Crystal, Symmetry, observed, Functional, K0 [GPa]
PbSi3Sn4, Cm, -, PET-OMat-S (machine-learned potential), 44
BeFeCoSi, F-43m, -, SevenNet-0 (machine-learned potential), 208
Ta2Nb2C3N, Cmm2, -, PET-OMAD-S (machine-learned potential), 275
ZnCdAl4O8, F-43m, -, PBE, 180
Ge7Si5, Cm, -, GFN1-xTB (tight binding), 76
GePb2SiC3Sn, P1, -, PET-OMAD-S (machine-learned potential), 96
AlCuNi, P3m1, -, MACE-MPA-0 (machine-learned potential), 131
Nb2Ta2Sr5O15, P-3m1, -, PBEsol, 132
MoW3S6Se2, Cm, -, MACE-MPA-0+D3(BJ) (machine-learned potential), 66
ordered GaSb0.5P0.5, P-4m2, -, PET-MAD-S 1.6 (machine-learned potential), 61
In4BrClI2, Cm, -, PBEsol, 21
cubic perovskite CsCdBr3, Pm-3m, -, PBEsol, 30
ordered NiGe0.5Si0.5, Pmn21, -, SevenNet-l3i5 (machine-learned potential), 158
AlGaInP3, P3m1, -, PBE, 72
Zn6CdMgO8, Pm, -, SevenNet-0 (machine-learned potential), 125
Sc6B2TlSn, Fm-3m, -, LDA, 90
IrCu3Al5, Imm2, -, PET-OMat-S (machine-learned potential), 110
Sb4S3Se3, P21/m, -, PBE+D3(BJ), 32
Ga3PAsSb, Imm2, -, PET-OMAD-S (machine-learned potential), 63
ordered Sn1.5Ge1.5N4, P-6, -, MACE-MPA-0 (machine-learned potential), 121
Ni4PdCo5, P3m1, -, EAM (force field), 172
zircon ThGeO4, -, bulk modulus 186 GPa (zircon), MACE-MPA-0 (machine-learned potential), 149
TiSnO4, Pmmm, -, rigid-ion Morse (force field), 220
Co6PdPtSi8, R3, -, MACE-MPA-0 (machine-learned potential), 225
ordered Si0.5Sn0.25Ge0.25, P31m, -, PBEsol, 71
GaAlSbP, Cm, -, PET-OMAD-S (machine-learned potential), 62
Te, Pm-3m, Te (P3121): bulk modulus 23 GPa (298 K), PBEsol, 58
SnSi3O8, P2, -, SevenNet-0+D3(BJ) (machine-learned potential), 233
LaLi3CSe, P3m1, -, PBE, 51
InGaSe2, P63mc, -, PBE+D3(BJ), 29
ordered Zn0.75Cd0.25O, Pm-3m, -, PBE, 152
ordered Cd0.25Hg0.75Te, P-43m, -, PET-OMAD-S (machine-learned potential), 38